{"formula": "triclinic BiTcO5 (bismuth technetium oxide)", "sg": "P-1", "xc": "DFT (r2SCAN)", "calculated density [g/cm^3]": 5.45, "decomposition energy (negative if stable) [meV atom⁻¹]": -10, "cohesive energy [eV per atom]": 4.69}
{"formula": "ZnMnSnO4", "sg": "P4122", "case": "(100) surface", "xc": "RPBE", "ΔE_N (RPBE) [eV]": 0.90}
{"formula": "Na2Y2B2TeO10", "sg": "P21/c", "xc": "DFT (r2SCAN)", "formation energy [eV per atom]": -2.65}
{"formula": "tetragonal InGaN2 (indium gallium nitride)", "sg": "P-4m2", "case": "temperature: 300, doping: 20", "xc": "a constant relaxation time in r2SCAN with spin-orbit coupling", "thermopower at room temperature for hole doping of 10²⁰ cm⁻³ within the constant scattering time approximation [μV K⁻¹]": 132}
{"formula": "cubic lithium hexafluorogallate", "sg": "Ia-3", "xc": "r2SCAN+rVV10", "formation energy [eV per atom]": -3.11}
{"formula": "monoclinic lead sulfide", "sg": "C2/m", "xc": "a learned potential, on slabs that it relaxed and DFT didn't", "Wulff-averaged surface energy from slabs optimized by a machine learning interatomic potential without DFT relaxation [J/m2]": 0.21, "area fraction of the dominant facet family in the Wulff shape (MLIP-relaxed slabs, no DFT relaxation) [%]": 44, "equilibrium morphology flatness from MLFF-optimised slabs without DFT re-optimisation": 2.27, "Wulff shape elongation (MLIP-relaxed slabs, no DFT relaxation)": 1.16, "Wulff particle sphericity Ψ (surface slabs relaxed by a machine-learning force field, not DFT)": 0.77}
{"formula": "tetragonal CaGd5Y2N8 (calcium gadolinium yttrium nitride)", "sg": "I4/mmm", "case": "(110) facet", "xc": "DFT (r2SCAN)", "surface energy per unit area [J/m2]": 1.00}
{"formula": "monoclinic NaCu3HfSnO6", "sg": "C2", "xc": "DFT (r2SCAN)", "net spin moment [μB per atom]": 0.00}
{"formula": "triclinic Ni8Nb15WO48 (nickel niobium tungsten oxide)", "sg": "P1", "xc": "r2SCAN+U", "incompressibility [GPa]": 168}
{"formula": "cubic Ag7CrO12 (silver chromium oxide)", "sg": "F-43m", "xc": "DFT (r2SCAN)", "formation energy [eV per atom]": -0.42}
{"formula": "rhombohedral VSeS", "sg": "R3m", "case": "(10-11) facet", "xc": "DFT (r2SCAN)", "surface energy per unit area [J/m2]": 0.33}
{"formula": "V4Au2C3", "sg": "R-3m", "xc": "DFT (r2SCAN)", "formation energy [eV per atom]": -0.46}
{"formula": "AgCd2BS4", "sg": "I-42m", "xc": "DFT (r2SCAN)", "calculated smallest direct gap [eV]": 2.01}
{"formula": "rhombohedral LiSnP (lithium tin phosphide)", "sg": "R3m", "xc": "hybrid DFT (HSE06)", "calculated bandgap [eV]": 0.85}
{"formula": "tetragonal Li4SrO (lithium strontium oxide)", "sg": "P4/nmm", "case": "(112) facet", "xc": "DFT (r2SCAN)", "surface energy per unit area [J/m2]": 0.53}
{"formula": "CsAsS2", "sg": "C2/m", "xc": "r2SCAN+rVV10", "shear modulus [GPa]": 7, "Young modulus [GPa]": 17}